Simulation summary

formula; symmetry; system; functional; remark; result; lab value
BaPdAg2In4 intermetallic; R-3m; -; GGA-PBEsol; doubtful; electronic DOS in a window of about ±0.2 eV centered on the Fermi energy 0.407 states/eV per atom; -
RuNi3Cu2; P3m1; (11-20) surface, 3.8 Å film; HISS; -; "electronic DOS in a window of about ±0.2 eV centered on the Fermi energy 0.281 states/eV per atom; degree of spin polarisation around EF -3.70 %; maximum spin magnetic moment on a single atom 2.140 Bohr magnetons"; -
Ca3Ni2Ga3 intermetallic; C2/m; (010) facet, 8.2 Å thick film; HSE06 hybrid DFT; -; calculated E_gap 0.00 eV; -
La3AgAl3Ge2 (lanthanum silver aluminum germanide); P-62m; -; HSE06 hybrid DFT; doubtful: it includes the strain energy of another functional's geometry; formation energy -0.67 eV/atom; -
AgAuPdSn intermetallic; F-43m; (110) facet, 18.4 Å thick film; BEEF-vdW; -; calculated E_gap 0.00 eV; -
Sr2AlGeAs; P2_1/m; -; PET-OMAD-S (machine-learned potential); -; compression modulus 31 GPa; -
GaS (gallium sulfide); Pnnm; V_Ga^0, simulation box of 64 atoms; GGA-PBEsol; -; "calculated maximum bandgap in the neighbourhood of the Fermi energy 1.459 eV; calculated energy gap between occupied and unoccupied states 0.000 eV"; undoped GaS (P63/mmc): band gap 2.5 eV
CoNi2Cu5 intermetallic; R3m; (11-20) facet, 5.0 Å thick film; r2SCAN+rVV10; -; work function φ 4.43 eV; -
Fe2Pd5; P-1; Mn substituting for Fe, 1 in 8; HSE06 hybrid DFT; doubtful: the cells may be in different spin or electronic states, so their differences needn't come from the stated change; "electronic DOS in a window of about ±0.4 eV centered on the Fermi energy 0.350 states/eV per atom; degree of spin polarisation around EF -42.07 %; total magnetization of the cell 33.49 Bohr magnetons; maximum spin magnetic moment on a single atom 4.420 Bohr magnetons"; -
Zr10Ga3Bi3; P-62m; neutral Bi vacancy, 32-atom cell; HSE03; -; electronic DOS in a window of about ±0.4 eV centered on the Fermi energy 0.625 states/eV per atom; -
Hg3Zn3SeS3Te2; Cm; -; GGA-PBEsol; -; atomic volume 25.6 Å^3/atom; -
ordered Hf0.8Ti0.2S2; P-3m1; Nb_Ti, on 1 of 4 sublattice sites; PBEsol+DMFT; -; "largest persistent d-electron local moment in the paramagnet 0.257 Bohr magnetons; largest instantaneous d-shell magnetic moment 1.641 Bohr magnetons"; -
L12 TiPt3; -; Cu_Ti, on 1 of 8 sublattice sites; GGA-PBEsol; doubtful; electronic DOS in a window of about ±0.4 eV centered on the Fermi energy 0.468 states/eV per atom; -
Tl2MnSnCl6; R-3; (11-20) surface, 3.7 Å film; GGA-PBEsol; not the ground state; γ_surf 0.23 J/m^2; -
Hf2TiSe6 (hafnium titanium selenide); C2/m; -; HSE06+D3; -; calculated E_gap 0.67 eV; -
LaCrF6; Fm-3m; (001) surface, 8.4 Å film; HSE12s; -; electron affinity (EA) 2.93 eV; -
Sr2Ru3O8 (strontium ruthenium oxide); C2/m; (110) facet, 16.2 Å thick film; HSE06 hybrid DFT; -; total magnetic moment per atom 0.36 μB/atom; -
Y8GaGe3Te4; R-3m; Si substituting for Ge, 1 in 6; HSE06 hybrid DFT; -; electronic DOS in a window of about ±0.4 eV centered on the Fermi energy 0.307 states/eV per atom; -
TiS5 (titanium sulfide); Cmcm; -; MS-PBEl; doubtful: it includes the strain energy of another functional's geometry; formation energy -0.49 eV/atom; -
TaIr8Al27 intermetallic; C2/m; mid pair; GGA-PBEsol; -; "electronic DOS in a window of about ±0.4 eV centered on the Fermi energy 0.213 states/eV per atom; pair binding energy (negative = bound) 0.114 eV"; -
FeNb2O6; C2/m; -; GGA-PBEsol; -; "Voigt–Reuss–Hill shear modulus 47.78 GPa; VRH Young's modulus 125.7 GPa; maximum spin magnetic moment on a single atom 3.333 Bohr magnetons; VRH Poisson's ratio 0.316; aggregate compressional wave velocity VP 5.872 km/s; shear sound speed (polycrystalline) 3.048 km/s"; FeNb2O6 (Pbcn): ordered moment 3.87 μB (for Fe, 4.2 K)
NbPd9Ag2 intermetallic; P4/mmm; Au_Pd (site 1 of 4), on 1 of 18 sublattice sites; SCAN+rVV10; -; electronic DOS in a window of about ±0.4 eV centered on the Fermi energy 0.769 states/eV per atom; -
α-Mg2C3; -; -; AM05; -; calculated lowest direct bandgap 2.667 eV; -
Pb2CdO2I2; -; 2D slab; GGA-PBEsol; -; E_vac − E_VBM 5.61 eV; -
Mn8Si; I4/mmm; (110) surface, 15.6 Å film; SevenNet-l3i5 (machine-learned potential); -; γ_surf 2.83 J/m^2; -
V8Au intermetallic; I4/mmm; (100) facet, 17.7 Å thick film; r2SCAN meta-GGA; -; "⟨dNN⟩ 2.504 angstrom; geometric slab thickness excluding atomic radii 16.38 angstrom; shortest interatomic contact 2.349 angstrom"; -
FePd8 intermetallic; I4/mmm; V_Pd^0 (next to 1 Fe and 11 Pd), simulation box of 27 atoms; PBEsol+DMFT; -; "largest persistent d-electron local moment in the paramagnet 3.034 Bohr magnetons; largest instantaneous d-shell magnetic moment 3.132 Bohr magnetons"; -
Ru3B (ruthenium boride); Cmcm; (110) facet, 13.3 Å thick film; r2SCAN meta-GGA; -; γ_surf 3.53 J/m^2; -
Be2Ru intermetallic; P6_3/mmc; (10-10) facet, 3.7 Å thick film; DFT-LDA; -; work function φ 4.84 eV; -
CsLaIn2I6; R3; -; PET-OMat-S (machine-learned potential); -; "elastic stiffness c44 3.53 GPa; VRH Poisson's ratio 0.386"; -
Zn3TeS2; Cmc2_1; -; GGA-PBEsol; -; formation energy -0.65 eV/atom; -
KTlTe2 (potassium thallium telluride); I4/mcm; -; r2SCAN meta-GGA; -; "cell parameter a 8.735 angstrom; cell length c 7.508 angstrom"; -